First-principles data

compound; symmetry; functional; volume [Å³/atom]
In2AlN2Sb; Imm2; PET-OMat-S (machine-learned potential); 19.6